First-principles data

According to RPBE//r2SCAN+rVV10, the reaction Sn* + F* + Hdmae(g) → Sn(dmae)* + HF(g) (dmae = 2-dimethylaminoethoxide) at a top Sn atom (originally bonded to 6 F) on SnF4(001) (1.65 nm² cell) (remark: not checked against measurements) has a reaction energy of the ligand's uptake of -0.41 eV.

According to rev-vdW-DF2//r2SCAN+rVV10, the reaction Sc* + F* + CH3SH(g) → Sc(SCH3)* + HF(g) at a top Sc atom (originally bonded to 5 F) on ScF$_{3}$(100) at its fivefold site (1.62 nm² cell) (remark: not checked against measurements; includes a rearrangement of the surface) has a reaction energy of the ligand's uptake of 0.61 eV.